Formula & Space group & Case & Functional & Remark & Result \\
\hline
amorphous In2O3 & - & O atom (bonded to 3 In; 3.54 Å from the defect) at an O vacancy (charge 0; the missing O was bonded to 4 In; nearest metals In at 1.6 Å, In at 1.8 Å, In at 2.2 Å, In at 2.5 Å and In at 3.6 Å) & DFT-r2SCAN & not checked against measurements; a learned potential made the glass; with the core hole its sign may differ & initial-state ΔBE(O 1s) vs. the O mean in the defect-free film -0.39 eV; change in the atom's initial-state O 1s binding energy on introducing the defect 0.33 eV \\
Ti adsorbed on free-standing single-layer GaS & - & - & rev-vdW-DF2 & not checked against measurements & binding energy of the free neutral atom to the sheet (positive if bound) 3.47 eV \\
ZrC & Fm-3m & Ru migration by the vacancy mechanism, on Zr's site, paired with a vacancy of Zr & PBEsol on r2SCAN geometries & not checked against measurements; a lower resting form isn't counted; a lower path may be missing; activation energies built on it missed their lab check & migration energy for three-dimensional diffusion 3.97 eV; highest transition-state energy among the impurity hops, referenced to the ground-state impurity–vacancy complex 3.81 eV \\
aqueous half-reaction [RuO4] + H2O + H⁺ + e⁻ ⇌ [RuO3(OH)(H2O)] & - & - & ωB97M-V/C-PCM//B3LYP-D4 with no outer waters & the same calculation in ωB97M-V/SMD missed its lab check & standard electrode potential relative to the standard hydrogen electrode (SHE) 1.22 V \\
free-electron attachment to gas-phase Mo(C6H6) producing the atomic molybdenum anion and neutral C6H6 & - & - & PBE0-D3(BJ)//ωB97X-D3(BJ) & not checked against measurements & 0 K thermochemical limit for the reaction 0.59 eV \\
CH3CH2C(O)CHCHCCHCH* + O* → CH3CH2C(O)CCHCCHCH* + OH* on Mo(110) & - & - & r2SCAN+rVV10//rev-vdW-DF2 & the same calculation in rev-vdW-DF2 missed its lab check & E_a relative to separately adsorbed reactants 1.46 eV \\
Ni/Si-terminated NiSi(111) with one Si atom in the outermost plane replaced by I & - & axes b < a < c, I relaxes off the site & rev-vdW-DF2 & - & z(I) − z(top atoms of clean surface) 0.74 Å; off-site relaxation distance of iodine 0.80 Å; shortest I–Ni distance 2.58 Å; shortest I–Si distance 3.13 Å; I Bader charge -0.14 e; largest host-lattice atomic displacement u_max 0.14 Å \\
the gas-phase dissociation SbH2Br → SbHBr + H & - & - & CCSD(T)//ωB97X-D3(BJ) & not checked against measurements & bond dissociation energy at 0 K 2.68 eV \\
Ga DB backed by three N atoms near the interface of Si3N4 with the polar faces of GaN & - & 0.6 Å into the GaN from interface 1, the Ga face, (0001), of GaN against Si3N4, total charge 0, reaction: among the atoms of Ga-H + HF, a step that breaks Ga-H, Ga-F, Si-F and N-H and forms Ga-F and H-H & HISS & one path at one site in one model; a more direct path may be much lower; not checked against measurements & TS energy vs. isolated neutral passivated site + HF(g) 0.96 eV \\
gaseous SnHF & - & name: fluorohydridotin & ωB97M-V without VV10//ωB97X-D3(BJ) & - & permanent dipole moment 2.82 D \\
Cl on O's site in amorphous In-Ga-Zn oxide (In:Ga:Zn = 3:2:1) & - & mean over sites, Fermi level at the conduction band minimum, against ½Cl2 and ½O2 & DFT-HSE06 & a learned potential made the glass; not checked against measurements; some of its traps are shallow in r2SCAN, and may ionise in a larger cell & formation energy at charge -1 3.65 eV \\
the aqueous cleavage of the In-As bond of InCl2(H2O)-AsH2 (a cluster model of InAs) by HF & - & 3 further explicit waters, etchant at 1 mol/L, a path on which the metal first binds the new group & ωB97M-V/SMD//B3LYP-D4 & this method missed its lab check; the metal has fewer neighbors than in many solids, so may react far more easily than its film; the metal may hold too few waters; ωB97M-V's barriers on metals are below measured ones & gas-phase electronic energy component of the Gibbs free energy of activation at 25 °C 15.1 kJ mol⁻¹; solvation contribution to the Gibbs free energy of activation (implicit solvent, 25 °C) 4.5 kJ mol⁻¹; ΔZPE‡ at 25 °C -3.1 kJ mol⁻¹; thermal enthalpy correction to ΔG‡ (excluding ZPE) at 25 °C 0.4 kJ mol⁻¹; −TΔS‡ at 25 °C 52.2 kJ mol⁻¹ \\